Computed values

* amorphous InGaZnO4 with 6.9 OH per nm², band of the bend of OH bonded to Ga and In (mixed with the Ga-O stretch of OH bonded to Ga and In; the lower in wavenumber of 2 such; one mode per cell) at the reacting site after the step O-MoO2Cl* + H2O → O-MoO2(OH)* + HCl (earlier: MoO2Cl2 binds at O-H and loses Cl as HCl), 1.2 nm² cell: GGA-PBEsol (remark: such values missed their lab check in r2SCAN+rVV10; one small patch, and a learned potential made the glass; the product may have lower forms) ν̃_harm 612 1/cm
* α-cristobalite SiO$_2$(101) with a single-silanol density of 4.9 nm⁻², band of the bend of CH bonded to two C and Mg (mixed with the C-C stretch of CH bonded to two C and Mg; the 2nd highest in wavenumber of 4 such; 2 modes per cell) at the reacting site after the step O-SiMe3* + MgCp2 → O-Mg(C5H5)* + Si(C5H5)Me3 (earlier: SiMe3(NMe2) binds at O-H and loses NMe2 as HNMe2), 1.6 nm² surface cell: rev-vdW-DF2 (remark: such values missed their lab check in r2SCAN+rVV10; the product may have lower forms) intensity-weighted mean harmonic frequency 996 1/cm
* (0001) face of beta-Si$_3$N$_4$ carrying 6.0 NH$_2$ sites and 6.0 NH sites per nm², band of the symmetric N-H stretch of NH2 bonded to Hf (one mode per cell) at the reacting site before the step N-Hf(NH2)(NMe2)2* + NH3 → N-Hf(NH2)2(NMe2)* + HNMe2 (earlier: Hf(NMe2)4 binds at N-H and loses NMe2 as HNMe2, then NH3 replaces the grafted group's NMe2 with NH2, releasing HNMe2), 1.5 nm² surface cell: r²SCAN+rVV10 (remark: such values missed their lab check in r2SCAN+rVV10) ν̃_harm 3473 1/cm, Morse estimate of the anharmonic vibrational wave number 3312 1/cm, harmonic vibrational frequency upon H-to-D isotopic substitution 2512 1/cm
* hydroxylated m-HfO$_2$(-111) with 2.3 terminal and 2.3 bridging OH groups per nm², band of the bend of OH bonded to Hf (one mode per cell) at the reacting site before the step O-H* + Si2Cl6 → O-Si(SiCl3)Cl2* + HCl (SiCl3 = trichlorosilyl), 1.3 nm² surface cell: rev-vdW-DF2 (remark: such values missed their lab check in r2SCAN+rVV10) ν̃_harm 682 1/cm
* bare (0001) surface of α-Al$_2$O$_3$, band of the antisymmetric Si-C stretch of CH3 bonded to Si (mixed with the rock of CH3 bonded to Si; skeletal bend at Si bonded to two C, N and O; the higher in wavenumber of 2 such; one mode per cell) at the reacting site after the step SiMe2(NMe2)2 → SiMe2(NMe2)* + NMe2*, 1.4 nm² surface cell: GGA-PBEsol (remark: such values missed their lab check in r2SCAN+rVV10; other bonds also changed, which the equation doesn't show; the product may have lower forms) ν̃_harm 808 1/cm
* Si(100)-(2×1):H with one H bonded to each Si of every dimer, band of the bend of CH bonded to two C (the 5th highest in wavenumber of 7 such; 2 modes per cell) at the reacting site after the step Si-H* + CoCp2 → Si-C5H5* + CoH(C5H5), 1.2 nm² surface cell: GGA-PBEsol (remark: the product may have lower forms) intensity-weighted mean harmonic frequency 894 1/cm
* clean Ru(0001) surface, band of the bend of SiH bonded to three Ru (mixed with the antisymmetric stretch of H bonded to Ru and Si; symmetric stretch of H bonded to Ru and Si; the highest in wavenumber of 3 such; one mode per cell) at the reacting site before the step Cl* + SiH3* → SiH3Cl (earlier: SiH3Cl dissociates at its bond to Cl), 1.0 nm² surface cell: GGA-PBEsol (remark: such values missed their lab check in r2SCAN+rVV10) ν̃_harm 674 1/cm